Calculated properties

Hole-type charge carriers in CIPS (CIPS) was studied in HSE06+SOC, where its Seebeck coefficient α for a doping density of 1e+18/cm³ at 600 K equals 765 uV/K, its Seebeck coefficient α for a doping density of 1e+19/cm³ at 600 K equals 567 uV/K, its Seebeck coefficient α for a doping density of 1e+20/cm³ at 600 K equals 369 uV/K and its Seebeck coefficient α for a doping density of 1e+21/cm³ at 600 K equals 174 uV/K.
Hole-type charge carriers in GaInMgF6 [P312] was studied in HSE06+SOC, where its Seebeck coefficient α for a doping density of 1e+18/cm³ at 600 K equals 718 uV/K, its Seebeck coefficient α for a doping density of 1e+19/cm³ at 600 K equals 520 uV/K, its Seebeck coefficient α for a doping density of 1e+20/cm³ at 600 K equals 325 uV/K and its Seebeck coefficient α for a doping density of 1e+21/cm³ at 600 K equals 148 uV/K.
Hole-type charge carriers in PtRb2Te2 [Immm] was studied in HSE06+SOC, where its Seebeck coefficient α for a doping density of 1e+18/cm³ at 600 K equals 663 uV/K, its Seebeck coefficient α for a doping density of 1e+19/cm³ at 600 K equals 466 uV/K, its Seebeck coefficient α for a doping density of 1e+20/cm³ at 600 K equals 276 uV/K and its Seebeck coefficient α for a doping density of 1e+21/cm³ at 600 K equals 133 uV/K.
Holes in DyPt3B [P4mm] was studied in r2SCAN+SOC (remark: The undoped crystal's own electrons and holes change the coefficient by 10 μV/K or more up to 10²¹ per cm³ at 300 K, up to 10²¹ at 600 K and up to 10²¹ at 900 K, and the second set's often at heavier doping and lower temperature too. Those values, of which some even have their sign reversed, hang on the overlap, and on giving electrons and holes the same relaxation time. r2SCAN can close a real gap. In the DFT code and without spin-orbit coupling, HSE06 gives these bands no gap), where its Seebeck coefficient α for a doping density of 1e+18/cm³ at 600 K equals -1 uV/K, its Seebeck coefficient α for a doping density of 1e+19/cm³ at 600 K equals -1 uV/K, its Seebeck coefficient α for a doping density of 1e+20/cm³ at 600 K equals 0 uV/K and its Seebeck coefficient α for a doping density of 1e+21/cm³ at 600 K equals 4 uV/K.